DFT results

Cd2SnBr6 (C2/m), In substituting for Cd, 1 in 8; r2SCAN+D3(BJ); substitutional energy 0.98 eV
hexagonal yttrium platinum aluminum silicide (Y3PtAl3Si2) (P-62m, No. 189), neutral antisite Y on the Al sublattice (Y_Al), 27-atom cell, from the pure elements; optB88-vdW (remark: doubtful: it includes the strain energy of another functional's geometry); E_f 1.37 eV
MgSc3Au2 (Pmc21), neutral Mg vacancy, 24-atom cell; DFT-r2SCAN; average DOS within approximately ±0.4 eV of the Fermi level 0.740 states/eV per atom
monoclinic Sr2Bi2O4BrCl (Pm, No. 6); DFT-PBEsol; electron band mass 0.86 m0